Calculated properties

hybrid DFT (HSE06) gives the silicon-manganese pair (Si_Ga–Mn_Ga) in wurtzite GaN (charge 0, spin 5/2, about Cs symmetry, nucleus: Ga with 4 N at 1.91 to 1.96 Å, 3.18 Å from the atom with the most spin) (remark: the isotropic part lacks core polarization) a ⁶⁹Ga isotropic hyperfine coupling of 8.27 MHz and an anisotropic part (A∥ − a_iso)/2 of the ⁶⁹Ga hyperfine interaction of 0.63 MHz.